AgSnBi (F-43m)
functional: HSE06
lowest optical phonon at the zone centre (negative if imaginary): 40.23 cm⁻¹

HfZrTa2Si2 (I4mm)
functional: HSE06
lowest optical phonon at the zone centre (negative if imaginary): 112.7 cm⁻¹

LuAgO (P4/nmm)
functional: SevenNet-l3i5 (machine-learned potential)
lowest optical phonon at the zone centre (negative if imaginary): 41.34 cm⁻¹

Al2PAsO8 (Cmmm), under +2.4% shear between [001] and [100]
functional: PET-MAD-S 1.6 (machine-learned potential)
lowest optical phonon at the zone centre (negative if imaginary): 194.8 cm⁻¹

Ca4Au4BiSb3 (P-43m)
functional: SevenNet-0 (machine-learned potential)
lowest optical phonon at the zone centre (negative if imaginary): 37.93 cm⁻¹

AuCdAlTe3 (Cm)
functional: r2SCAN
lowest optical phonon at the zone centre (negative if imaginary): 20.86 cm⁻¹

BaSbBiO6 (P312)
functional: PET-MAD-S 1.6+D3(BJ) (machine-learned potential)
lowest optical phonon at the zone centre (negative if imaginary): 91.20 cm⁻¹

CsK2InCl6 (R3), (0001)-plane biaxial strain: +1%
functional: r2SCAN
lowest optical phonon at the zone centre (negative if imaginary): 39.31 cm⁻¹
mean electronic relative permittivity: 2.394
long-wavelength refractive index (mean over directions): 1.547
birefringence (extraordinary less ordinary index): -0.007

Mg4Sb2O (I4/mmm)
functional: HSE06
lowest optical phonon at the zone centre (negative if imaginary): 90.12 cm⁻¹

BaPt2Cu2 (I4/mmm)
functional: PBEsol
lowest optical phonon at the zone centre (negative if imaginary): 46.58 cm⁻¹

HgCdSe2 (Cm)
functional: r2SCAN
lowest optical phonon at the zone centre (negative if imaginary): 19.22 cm⁻¹

ZrPdIn (P63/mmc)
functional: SevenNet-l3i5 (machine-learned potential)
lowest optical phonon at the zone centre (negative if imaginary): 75.26 cm⁻¹

Si2Ge3C (Imm2), at 20 GPa
functional: GFN1-xTB (tight binding)
lowest optical phonon at the zone centre (negative if imaginary): -52.21 cm⁻¹

ordered Hg0.2Zn0.8S (I-4m2)
functional: r2SCAN
lowest optical phonon at the zone centre (negative if imaginary): 26.28 cm⁻¹
mean electronic relative permittivity: 6.020
long-wavelength refractive index (mean over directions): 2.454

In2PdNi (P4/mmm), at the lattice parameters of Mg2PdNi
functional: PET-OMat-S (machine-learned potential)
lowest optical phonon at the zone centre (negative if imaginary): 87.28 cm⁻¹

ordered CdSe0.6Te0.4 (Imm2)
functional: bond-order (force field)
lowest optical phonon at the zone centre (negative if imaginary): 43.56 cm⁻¹

rutile ruthenium dioxide
functional: HISS
lowest optical phonon at the zone centre (negative if imaginary): 206.5 cm⁻¹

TiIrAl5 (P4/mmm)
functional: PET-OMat-S (machine-learned potential)
lowest optical phonon at the zone centre (negative if imaginary): 139.6 cm⁻¹

Ga3B2P3Sb2 (R3m), +1% equibiaxial strain in (0001), other strain components zero
functional: PBEsol
lowest optical phonon at the zone centre (negative if imaginary): 38.17 cm⁻¹

Fr2AgGaF6 (Fm-3m)
functional: r2SCAN
lowest optical phonon at the zone centre (negative if imaginary): 61.97 cm⁻¹

MoAu2 (C2/c)
functional: r2SCAN+rVV10
lowest optical phonon at the zone centre (negative if imaginary): -84.38 cm⁻¹

IrAgCu3 (Cm)
functional: HSE06
lowest optical phonon at the zone centre (negative if imaginary): 46.06 cm⁻¹

AlSbO4 (aluminum antimonate) (P2/c)
functional: PBEsol
lowest optical phonon at the zone centre (negative if imaginary): 172.5 cm⁻¹
mean electronic relative permittivity: 4.188
long-wavelength refractive index (mean over directions): 2.046

TiNiZnIn (F-43m)
functional: HSE06
lowest optical phonon at the zone centre (negative if imaginary): 124.7 cm⁻¹

Na2PbSnCl6 (R3)
functional: r2SCAN
lowest optical phonon at the zone centre (negative if imaginary): 52.39 cm⁻¹
mean electronic relative permittivity: 3.361
long-wavelength refractive index (mean over directions): 1.833
birefringence (extraordinary less ordinary index): -0.005

NbRhNi (P63/mmc)
functional: r2SCAN
lowest optical phonon at the zone centre (negative if imaginary): 98.23 cm⁻¹

Sr3InO (Pm-3m), (001)-plane biaxial strain: +2%
functional: HSE03
lowest optical phonon at the zone centre (negative if imaginary): 75.70 cm⁻¹

TaReS2Se2 (P3m1)
functional: r2SCAN+D3(BJ)
lowest optical phonon at the zone centre (negative if imaginary): 23.58 cm⁻¹

T′-lanthanum cuprate, -2.25% equibiaxial strain in (100), other strain components zero
functional: HISS
lowest optical phonon at the zone centre (negative if imaginary): 138.7 cm⁻¹

ordered SrS0.5Te0.5 (P4/nmm)
functional: PBEsol
lowest optical phonon at the zone centre (negative if imaginary): -26.83 cm⁻¹
mean electronic relative permittivity: 5.602
long-wavelength refractive index (mean over directions): 2.367

CaRhAs (P-6m2)
functional: PBEsol
lowest optical phonon at the zone centre (negative if imaginary): 122.8 cm⁻¹

ordered GaP0.8Sb0.2 (R3m)
functional: PET-OMat-S (machine-learned potential)
lowest optical phonon at the zone centre (negative if imaginary): 42.24 cm⁻¹
mean lattice thermal conductivity at 300 K: 14.38 W/(m K)
lattice thermal conductivity across the c axis at 300 K: 17.86 W/(m K)
lattice thermal conductivity along the c axis at 300 K: 7.419 W/(m K)
mean lattice thermal conductivity at 300 K with a single isotope of each element: 14.79 W/(m K)